Simulation summary

formula & case & method & remark & core-level C 1s binding energy (from the vacuum level of the adsorbate-free surface, calibrated to one measured line) [eV] \\
\hline
hydroxylated α-cristobalite SiO2(101) (single silanols, 4.9 OH/nm²) & C atom (in C4H11N2Sb; bonded to 2 H and N) of the adsorbed product of the step O-Sb(NMe2)2* + H → O-Sb(NMe2)(NMeCH2)* + H2 (earlier: Sb(NMe2)3 binds at O-H and loses NMe2 as HNMe2), adsorbed at an areal density of 0.61/nm² & PBEsol ΔSCF on r²SCAN+rVV10 geometries & its lab check passed, but had no case like this; the product may have lower forms; less sure, as electrons probably drifted into a level that the hole pulls down; about the mean of a spin-split line & 290.30 \\